DFT results

Q: What does PBE+D3(BJ) give for a Sb-on-Se substitution (next to 2 Hf and 1 Zr) in ZrHf2Se4Te2 in No. 12 (Sb doping level: 8.33%)?
A: The length of lattice vector a is 14.30 angstrom, the lattice constant b is 3.766 angstrom, the unit-cell parameter c is 9.006 angstrom, the ⟨dNN⟩ (dopant site, 3-fold coordination) is 2.883 angstrom and the ΔV/V (per-atom volumes) is -0.474 %.

Task: estimate the GGA-PBE result for an In-on-W substitution (site 2 of 2) in MoW3Se8 in No. 44 (1 out of 6) (remark: doubtful).
Answer: total spin magnetic moment of the cell 0.000 Bohr magnetons and largest atomic spin magnetic moment 0.000 Bohr magnetons

Task: estimate the PBE+D3(BJ) result for In6Se5S in No. 8.
Answer: average nearest-neighbor distance around Se (CN = 3) 2.707 angstrom

Task: estimate the GGA-PBEsol result for AlI3O9 in No. 173 (remark: doubtful).
Answer: direction-averaged hole mass mh (harmonic mean) 3.608 m₀

Q: What does GGA-PBE give for NbTaLiKO6 in No. 146?
A: The D_calc is 5.350 g/cm^3, the mean NN distance is 2.009 angstrom, the length of lattice vector a is 5.628 angstrom, the unit-cell parameter c is 14.12 angstrom, the average nearest-neighbor distance around Nb (CN = 3) is 1.918 angstrom and the average nearest-neighbor distance around Ta (CN = 3) is 1.899 angstrom.

Q: What does PET-MAD-S 1.6+D3(BJ) (machine-learned potential) give for an As-on-Se substitution in ZrHfS2Se2 in No. 164 (1 out of 8)?
A: The ΔE_sub is 2.18 eV.

Q: What does MACE-MPA-0 (machine-learned potential) give for a P-on-S substitution in zinc sulfide (ZnS) in No. 160 (-1% biaxial strain in the (111) plane, 1/16 doping)?
A: The ΔE_sub is 1.62 eV.

Task: estimate the r²SCAN result for a Se-on-S substitution (next to 2 Hg and 2 Mn) in Hg2MnS3 in No. 119 (1 out of 12) (remark: doubtful: it includes the strain energy of another functional's geometry).
Answer: ΔE_sub 0.18 eV

Q: What does r²SCAN+D4 give for a two-dimensional (2D) nanosheet of Sb4SeS5 in No. 8 (3-layer slab) (remark: doubtful)?
A: The electron affinity (EA) is 4.83 eV.

Task: estimate the PBE+D3(BJ) result for a two-dimensional (2D) nanosheet of Ga3InSe4 in No. 8 (2-layer slab) (remark: doubtful).
Answer: ionization potential (IP) 5.45 eV

Task: estimate the LDA result for P substituting for C (site 1 of 2) in graphite (C) in P63/mmc (1 in 48) (remark: doubtful).
Answer: total spin magnetic moment of the cell 0.234 Bohr magnetons and largest atomic spin magnetic moment 0.051 Bohr magnetons

Task: estimate the GGA-PBEsol result for a Cd2SSe(11-20) slab in No. 160 (4.2 Å thin film).
Answer: electron affinity (EA) 3.85 eV

Task: estimate the GGA-PBE result for a neutral N vacancy in willemite-II Si3N4 in I-43d (28-atom cell).
Answer: total spin magnetic moment of the cell 1 Bohr magnetons and largest atomic spin magnetic moment 0.100 Bohr magnetons

Q: What does GGA-PBEsol give for an AlIn2Sb2As(100) slab in No. 44 (6.6 Å thin film)?
A: The electron affinity (EA) is 4.64 eV.

In experiments on Al2O3 (phase not stated), the electron affinity is 1.35 eV.
Q: What does r²SCAN give for a theta-alumina(100) slab (17.4 Å thin film)?
A: The electron affinity (EA) is 1.89 eV.

Task: estimate the HSE06@PBE result for the (110) surface of Al2PAs in Pmn21 (6.8 Å film).
Answer: computed bandgap energy 2.51 eV

Task: estimate the GGA-PBE result for a neutral W vacancy (next to 5 Mo and 3 W) in Mo5W3 in No. 12 (supercell size: 32 atoms, chemical potential limit: Mo-rich) (remark: doubtful: it includes the strain energy of another functional's geometry).
Answer: formation energy 2.91 eV

Task: estimate the revPBE result for the (110) surface of WMoN in Imma (7.4 Å film).
Answer: DOS near EF (about ±0.2 eV) 0.587 states/eV per atom

Q: What does GGA-PBEsol give for a film, in (111) orientation, of ruthenium (Ru) (thickness t ≈ 11 Å)?
A: The length of lattice vector a is 2.664 angstrom, the mean NN distance is 2.600 angstrom and the thickness between the outermost atoms is 8.552 angstrom.

Task: estimate the GGA-PBEsol result for a BiYNa(100) slab in No. 139 (9.6 Å thin film).
Answer: mean NN distance 3.134 angstrom, z_max − z_min of the slab's atomic positions 7.564 angstrom and smallest interatomic separation 3.072 angstrom

Q: What does HSE give for the (11-20) surface of PbSnSSe in R3m (8.5 Å film)?
A: The computed min. direct gap is 1.733 eV.

Measurements on bulk TiSi (Pnma) find a band gap of 0 eV (metallic, no gap).
Task: estimate the PW91 result for the (001) surface of FeB-type TiSi in Pnma (9.9 Å film).
Answer: computed bandgap energy 0.00 eV

Q: What does PET-OMat-S (machine-learned potential) give for the (001) surface of CaC2 in I4/mmm (6.3 Å film)?
A: The specific surface energy is 0.65 J m-2.

Task: estimate the SevenNet-l3i5 (machine-learned potential) result for a F-on-N substitution (site 2 of 2) in NbTaN in No. 157 (1 out of 9).
Answer: ΔE_sub 0.95 eV